Computed values

Within HSE06 hybrid DFT, Auᵢ in melt-quenched amorphous La₂₀Al₂₀O₆₀ (arithmetic mean over sites) (remark: this method missed its lab check; a learned potential made the glass; only 3 of 6 sites gave a value) is found to have a vertical level position in the gap measured from EV, charge change +3 to +2 of 3.44 eV and a vertical (Franck–Condon) +3 → +2 transition level below the CBM of 1.82 eV.
Ni replacing Ga (NiGa) in a-O-In-Ga-Zn (14.3 at.% In, 14.3 at.% Ga and 14.3 at.% Zn, balance O) (mean over sites) was studied in HSE06 hybrid DFT (remark: this method missed its lab check; a learned potential made the glass; only 2 of 6 sites gave a value), where its vertical level position in the gap measured from EV, charge change 0 to +1 equals -0.19 eV and its vertical (Franck–Condon) 0 → +1 transition level below the CBM equals 2.93 eV.